DFT results

Hf2ZnCu (P4/mmm, no. 123)
functional: r²SCAN
crystal density: 11.73 g/cm³
mean nearest-neighbour (NN) spacing: 2.805 Å
unit cell dimension a: 3.233 Å
unit-cell parameter c: 6.577 Å
mean bond length between the Zn site and its 14 nearest neighbours: 3.016 Å